Compound	Symmetry	Case	Functional	Remark	Result
the aqueous cleavage of the Si-N bond of Si(CH3)(OH)2-NHSiH3 (a cluster model of SiCN) by water (helped by NH3)	-	3 further explicit waters, etchant at 1 mol/L, associative path	ωB97M-V/SMD//B3LYP-D4	this method missed its lab check	ΔE_elec of the product complex vs. separated reactants -79.7 kJ mol⁻¹
4H-carborundum	-	complex of an O-for-C substitution and a H interstitial defect, C_h site, net magnetic moment 0 μB when the charge is +3 and 1 μB when it is +2	DD-r²SCAN	one charge is never the lowest (negative U); the pair isn't bound at some charges; other motions may carry the capture; the carrier moves to other atoms on the way, and a lower barrier may exist; one vibration describes it poorly; such barriers missed their lab check, and real ones can be far lower	electron capture barrier from Marcus theory (initial charge state +3) 0.34 eV
bare β-Ga2O3(010)	-	surface Ga atom (bonded to 5 O; 1.7 Å below the adsorbate-free surface's top heavy atom) beside reacted AlEt3 (split into C4H10Al (on Ga and O) and C2H5 (on Ga)), coverage 0.73 per nm²	r²SCAN ΔSCF on r²SCAN+rVV10 geometries	its lab check passed, but had no case like this; the surface is metastable, as it has a lower form; other products may be lower	Ga 2p3/2 CLS relative to the substrate component 0.43 eV; Ga 2p3/2 CLS in the initial-state approximation, relative to the substrate peak 0.48 eV; final-state component of the Ga 2p3/2 CLS (referenced to the substrate line) -0.05 eV
amorphous ternary oxide containing gallium and zinc in a mole ratio of 5 to 1	-	O atom (bonded to 2 Ga and 1 Zn; 2.53 Å from the defect) at an O vacancy holding two H (charge 0; as two H on metals; the missing O was bonded to 3 Ga; nearest metals Ga at 1.8 Å, Ga at 2.1 Å, Ga at 2.2 Å, Ga at 3.1 Å and Zn at 3.4 Å)	DFT-r2SCAN	not checked against measurements; a learned potential made the glass; with the core hole its sign may differ	initial-state contribution to the O 1s binding energy shift from the average over O atoms in the defect-free film 0.03 eV; O 1s binding energy shift without final-state effects, relative to the same atom in the absence of the defect -0.22 eV
monoclinic hafnium(IV) oxide	-	complex of a Ca-for-Hf substitution and a S-for-O substitution, charge -1, spin 1/2, on the O site with 3 Hf at a mean 2.08 Å, about C1 symmetry, nucleus: Ca with 6 O at 2.19 to 2.40 Å and 1 S at 2.90 Å, part of the defect, 2.9 Å from the atom with the most spin	PBEsol on HSE06 geometries	this charge is never the stable one	calcium-43 NQCC -3.25 MHz; Voronoi atomic spin population ρ 0.018 electrons
hydroxylated wurtzite ZnO(0001), with 5.6 bridging OH per nm²	-	surface Zn atom (bonded to 3 O, and to Cl of the adsorbate; 1.5 Å below the adsorbate-free surface's top heavy atom) beside intact adsorbed SiH2Cl2, coverage 0.92 per nm²	r²SCAN ΔSCF on r²SCAN+rVV10 geometries	its lab check passed, but had no case like this; the slab has an unscreened polarization field; at best metastable, as a reacted form is lower; a bond of the surface opens	final-state component of the Zn 2p3/2 CLS (referenced to the substrate line) 0.02 eV
BAs (F-43m) with a substitutional germanium concentration of 2.3×10²¹ cm⁻³ (6.25% of the arsenic sublattice)	-	neutral dopants on a regular lattice, r2SCAN cell of the dopant-free crystal, SOC off	LAK on r²SCAN geometries	not checked against measurements; the Fermi level is uncertain	EV − EF 0.544 eV; energy difference between the conduction band edge and the Fermi level (Ec − EF) 2.165 eV
diamond cubic Si	Fd-3m	Cd on Si's site, net spin 3 μB at charge +1 and 2 μB at charge 0	DD-r²SCAN	the spin is unsure; from an extrapolated curve; such barriers missed their lab check, and real ones can be far lower	classical electron capture barrier at charge +1 from the configuration coordinate diagram 1.25 eV; ΔEb for hole capture, q = 0 (classical, from potential energy curves along the configuration coordinate) 0.01 eV